Calculated properties

Calculations on an antipolar o-ZrO₂ (011) film (Pbca, freestanding, 12 cation layers thick) (indexed with a = 10.1 Å, b = 5.3 Å, c = 5.1 Å, no adsorbates) with r²SCAN+rVV10 (remark: not checked against measurements; the k-mesh can miss a band edge) yield a depth of the bulk conduction band minimum below the mean vacuum level of the two faces of 2.49 eV. With one-shot HSE06 on r²SCAN+rVV10 orbitals and geometries, we obtain for a polar o-phase (Pca21) HfO₂ (010) film with 6 layers of metal ions and vacuum on both sides (polar direction c, at the film's own equilibrium in-plane lattice, areas of the bulk-truncated cell, no surface passivation) (remark: not checked against measurements; the k-mesh can miss a band edge) a depth of the bulk conduction band minimum below the mean vacuum level of the two faces of 2.42 eV. Calculations on a polar o-phase (Pca21) Hf₀.₅Zr₀.₅O₂ (101) film with 8 layers of metal ions and vacuum on both sides (polarization along c, alternating Hf and Zr planes, 1 O per 37 Å² cell on each surface replaced by 2 F each) with r²SCAN+rVV10 (remark: not checked against measurements; it may have no barrier to the lower form; only metastable; the k-mesh can miss a band edge) yield an electron affinity (EA) based on the bulk conduction band edge, on the face with positive polarisation charge of 3.00 eV and a depth of the bulk conduction band minimum below the vacuum level of the negative polar face of 4.86 eV. With one-shot HSE06 on r²SCAN+rVV10 orbitals and geometries, we obtain for an isolated TiO₂(101) slab of 6 cation layers cleaved from bulk anatase (I41/amd) (2×1 lateral cell, bare surfaces) (remark: not checked against measurements; one-shot gaps come out too wide in this compound; the k-mesh can miss a band edge) a depth of the bulk conduction band minimum below the mean vacuum level of the two faces of 4.38 eV.